Q: What does r²SCAN with HSE06 band edges give for NbIr on InAs(110) (remark: this method failed its lab check)?
A: The electron barrier height is -0.46 eV and the hole barrier height is 0.71 eV.

Q: What does r²SCAN+rVV10 with HSE06 band edges give for Fm-3m TiC(100) on C2/m As2Te3(001) (remark: this method failed a lab check: a barrier's change between two metals on one substrate)?
A: The electron barrier height is 0.41 eV and the hole barrier height is 0.26 eV.

Q: What does r²SCAN with hybrid band edges give for amorphous Hf0.7B0.3O1.85 on 4H-SiC (remark: a learned potential made the glass; this method failed a lab check: barrier for electrons)?
A: The conduction band offset (CBO, the insulator relative to the semiconductor) is 1.217 eV.

Task: estimate the r²SCAN with HSE06 band edges result for Zr2Si/3C-SiC(110) (remark: this method failed its lab check).
Answer: electron barrier height 0.60 eV and hole barrier height 1.62 eV

Task: estimate the r²SCAN+rVV10 with HSE06 band edges result for the α-Ti2Se(010)/tetragonal Ba2ZnN2(101) contact (remark: this method failed a lab check: a barrier's change between two metals on one substrate).
Answer: electron barrier height -0.04 eV and hole barrier height 1.22 eV

Q: What does r²SCAN with HSE06 band edges give for LuB2/ZnO(000-1) (remark: this method failed its lab check)?
A: The electron barrier height is -0.48 eV and the hole barrier height is 2.98 eV.

Q: What does r²SCAN with HSE06 band edges give for TaNi2Ga/Ge(001) (remark: this method failed its lab check)?
A: The electron barrier height is 0.44 eV and the hole barrier height is 0.21 eV.

Task: estimate the r²SCAN with hybrid band edges result for a Ga2AsSb channel with an a-TiO2 dielectric (remark: a learned potential made the glass; this method failed its lab check).
Answer: conduction band offset (CBO, the insulator relative to the semiconductor) 0.909 eV and valence band offset (VBO, hole barrier) 3.347 eV